Calculated properties

Task: estimate the r²SCAN result for Y₅CSe₄ (I4/m).
Answer: hyperbolic window width 0.00 eV and interband ε2 averaged over 800–2500 nm 5.0

Task: estimate the r²SCAN result for strontium ruthenium germanide (Sr₃Ru₂Ge₇) (Cmmm).
Answer: hyperbolic window width 0.00 eV and interband ε2 averaged over 800–2500 nm 37

Task: estimate the r2SCAN+rVV10 result for Y₈Si₃Te₄Se (R3̄m).
Answer: hyperbolic window width 0.00 eV and interband ε2 averaged over 800–2500 nm 4.1

Q: What does r²SCAN give for Ba3Mg3Zn8 (Immm)?
A: The hyperbolic window width is 0.00 eV and the interband ε2 averaged over 800–2500 nm is 53.

Q: What does r²SCAN give for lanthanum gold germanide (La₆Au₅Ge) (Immm)?
A: The hyperbolic window width is 0.00 eV and the interband ε2 averaged over 800–2500 nm is 41.

Task: estimate the r²SCAN result for silver tin antimonide (Ag₄SnSb) (P4mm).
Answer: hyperbolic window width 0.00 eV and interband ε2 averaged over 800–2500 nm 39

Q: What does r²SCAN give for calcium gold antimonide (Ca₂Au₃Sb) (Fmmm)?
A: The hyperbolic window width is 0.07 eV and the interband ε2 averaged over 800–2500 nm is 24.

Q: What does r²SCAN give for yttrium ruthenium sulfide (Y₆RuS₄) (Cmcm)?
A: The hyperbolic window width is 0.00 eV and the interband ε2 averaged over 800–2500 nm is 36.

Task: estimate the r²SCAN result for MnNi9Zn2 (P4/mmm).
Answer: hyperbolic window width 0.00 eV and interband ε2 averaged over 800–2500 nm 41

Q: What does r2SCAN+rVV10 give for the Sr-Ga-Bi compound Sr₂GaBi₅ (I4mm)?
A: The hyperbolic window width is 0.00 eV and the interband ε2 averaged over 800–2500 nm is 46.

Q: What does r2SCAN+rVV10 give for lanthanum magnesium nitride (La₃MgN) (Cmmm)?
A: The hyperbolic window width is 0.00 eV and the interband ε2 averaged over 800–2500 nm is 32.

Q: What does r²SCAN give for iron gallium arsenide (Fe₃GaAs) (P6̄m2)?
A: The hyperbolic window width is 0.00 eV and the interband ε2 averaged over 800–2500 nm is 25.

Q: What does r²SCAN give for the Mg-Pt-Cu-Zn compound MgPtCuZn (I4̄m2)?
A: The hyperbolic window width is 0.00 eV and the interband ε2 averaged over 800–2500 nm is 32.

Q: What does r²SCAN give for EuIrIn4 (Cmcm)?
A: The hyperbolic window width is 0.00 eV and the interband ε2 averaged over 800–2500 nm is 48.

Q: What does r²SCAN give for PtPd₆CaSr₂B₂ (R3̄m)?
A: The hyperbolic window width is 0.00 eV and the interband ε2 averaged over 800–2500 nm is 39.

Task: estimate the r²SCAN result for Nb₅Si₃N (P6₃/mcm).
Answer: hyperbolic window width 0.00 eV and interband ε2 averaged over 800–2500 nm 51

Q: What does r²SCAN give for yttrium platinum phosphide (Y₂Pt₃P) (Fmmm)?
A: The hyperbolic window width is 0.00 eV and the interband ε2 averaged over 800–2500 nm is 44.

Q: What does r²SCAN give for the Ca-Cu-Ga compound CaCu₂Ga₅ (Immm)?
A: The hyperbolic window width is 0.00 eV and the interband ε2 averaged over 800–2500 nm is 41.

Task: estimate the r2SCAN+rVV10 result for lanthanum actinium thorium arsenide (LaAcTh₂As₄) (P2/m).
Answer: hyperbolic window width 0.00 eV and interband ε2 averaged over 800–2500 nm 0.79

Task: estimate the r²SCAN result for Ba2Ag4Zn3In (P-4m2).
Answer: hyperbolic window width 0.00 eV and interband ε2 averaged over 800–2500 nm 42

Q: What does r²SCAN give for TiN (R3m)?
A: The hyperbolic window width is 0.00 eV and the interband ε2 averaged over 800–2500 nm is 39.

Task: estimate the r²SCAN result for the La-Ir-Zn compound La₃IrZn (Fmmm).
Answer: hyperbolic window width 0.00 eV and interband ε2 averaged over 800–2500 nm 49

Task: estimate the r²SCAN result for the Cs-Pd-Hg compound CsPd₂Hg (R3̄m).
Answer: hyperbolic window width 0.69 eV and interband ε2 averaged over 800–2500 nm 5.7

Q: What does r²SCAN give for the In-Ga-Sn compound In₆Ga₂Sn (C2/m)?
A: The hyperbolic window width is 0.00 eV and the interband ε2 averaged over 800–2500 nm is 90.

Q: What does r²SCAN give for the Ag-Zn-Ga compound Ag₄Zn₃Ga₄ (Pmmm)?
A: The hyperbolic window width is 0.00 eV and the interband ε2 averaged over 800–2500 nm is 68.

Q: What does r²SCAN give for the Sc-Mg-Zn compound Sc₂Mg₂Zn (I4/mmm)?
A: The hyperbolic window width is 0.00 eV and the interband ε2 averaged over 800–2500 nm is 44.

Task: estimate the r²SCAN result for lanthanum iridium gold germanide (La₂Ir₄AuGe₃) (P4̄m2).
Answer: hyperbolic window width 0.00 eV and interband ε2 averaged over 800–2500 nm 33

Task: estimate the r²SCAN result for AlCuPd₂Mg₂Y₃ (Amm2).
Answer: hyperbolic window width 0.00 eV and interband ε2 averaged over 800–2500 nm 41

Q: What does r²SCAN give for the Mg-In-Ga compound Mg₄In₁₅Ga (P4/mmm)?
A: The hyperbolic window width is 0.00 eV and the interband ε2 averaged over 800–2500 nm is 103.

Task: estimate the r²SCAN result for BaAu2Sn4 (P42/mnm).
Answer: hyperbolic window width 0.00 eV and interband ε2 averaged over 800–2500 nm 51

Task: estimate the r²SCAN result for the La-Zr-Ti compound LaZrTi (P4/nmm).
Answer: hyperbolic window width 0.00 eV and interband ε2 averaged over 800–2500 nm 66

Q: What does r²SCAN give for Sc3Pd4Sn (P4/mmm)?
A: The hyperbolic window width is 0.00 eV and the interband ε2 averaged over 800–2500 nm is 34.